DFT results

[one-shot HSE06 on r2SCAN+rVV10 orbitals and geometries] vacuum-separated Hf0.5Zr0.5O2 (001) slab containing 6 cation planes and constructed from the antipolar orthorhombic structure (space group Pbca), indexed on a 10.0 × 5.2 × 5.1 Å cell, Hf/Zr in alternating planes, bare, 1 Sr_Hf + 1 V_O per 53 Å² cell, dopants in the middle layers (remark: not checked against measurements; the doped film is only metastable; includes a rearrangement of a face): solution energy (taking up rock-salt SrO and giving off monoclinic HfO2) = 0.707 eV per Sr
[one-shot HSE06 on r2SCAN+rVV10 orbitals and geometries] freestanding (010)-oriented ZrO2 thin film 6 cation layers thick, cut from the ferroelectric orthorhombic Pca2_1 phase, c is the polar axis, 2×1 cell, bare, 1 Sr substituting Zr plus 1 missing O per 54 Å² cell, in the film's middle layers (remark: not checked against measurements; includes a rearrangement of a face): solution energy (taking up rock-salt SrO and giving off monoclinic ZrO2) = -0.241 eV per Sr